{"compound": "Si0.5Ge0.5(100) surface with OH bound to the Si atom and H to the Ge atom of each dimer, on alternating sides of the row", "system": "F atom (in C4F6; bonded to C; F-C 1.39 Å; one of 3 alike) of reacted hexafluorobutadiene (inserted into a surface Ge-Si bond), coverage 0.82 per nm²", "method": "HSE06 ΔSCF on r2SCAN+rVV10 geometries", "remark": "not checked against measurements; one random arrangement of the alloy; other products may be lower", "core-level F 1s binding-energy shift relative to F bonded to C in gaseous C4F6, a mean over 6 such atoms [eV]": -3.23}
{"compound": "OH-terminated amorphous Al2O3 (7.2 OH nm⁻²)", "system": "F atom (in F2S; bonded to S; one of 2 alike) of reacted SF4 (split into F2OS (with O from the slab, with no bond to the surface), HF (with H from the slab, with no bond to the surface) and F (on Al)), coverage 0.90 per nm²", "method": "HSE06 ΔSCF on r2SCAN+rVV10 geometries", "remark": "not checked against measurements; one small patch, and a learned potential made the glass; the surface is metastable, as it has a lower form; other products may be lower", "core-level F 1s binding-energy shift relative to F bonded to S in gaseous SF4, a mean over 4 such atoms [eV]": -1.82}
{"compound": "amine-functionalized monoclinic HfO2(001) bearing 3.8 bridging NH2 and 3.8 bridging OH groups per square nanometer", "system": "F atom (bonded to Hf of the surface; accepting an H bond from N; one of 2 alike) of reacted XeF2 (split into Xe (with no bond to the surface) and 2 × F (on Hf)), coverage 0.95 per nm²", "method": "r2SCAN ΔSCF on r2SCAN+rVV10 geometries", "remark": "not checked against measurements; the surface is metastable, as it has a lower form; other products may be lower", "chemical shift ΔEb of the fluorine 1s binding energy relative to fluorine bonded to xenon in XeF2 vapour [eV]": -3.58, "initial-state contribution to the F 1s core-level shift relative to F bonded to Xe in gas-phase XeF2 [eV]": -2.52, "final-state relaxation contribution to the F 1s chemical shift from fluorine bonded to xenon in the free XeF2 molecule [eV]": -1.06}
{"compound": "clean (10-10) surface of AlN", "system": "F atom (bonded to B, and to Al of the surface; one of 2 alike) of intact adsorbed BF3, coverage 1.08 per nm²", "method": "HSE06 ΔSCF on r2SCAN+rVV10 geometries", "remark": "not checked against measurements; at best metastable, as a reacted form is lower; a bond of the surface opens", "chemical shift ΔEb of the fluorine 1s binding energy relative to fluorine bonded to boron in BF3 vapour [eV]": -2.92}